DFT results

According to r2SCAN meta-GGA, NaO₆Si₂Ti pyroxene [#15] has a mass per unit volume of 3.38 g/cm³, an energy relative to competing phases of -15 meV atom⁻¹ and a cohesion energy of 6.17 eV atom⁻¹.